formula; symmetry; system; functional; volume [Å³/atom]
monoclinic Ba2H7Re; No. 8; +1.6% biaxial strain in the (001) plane; PBEsol; 14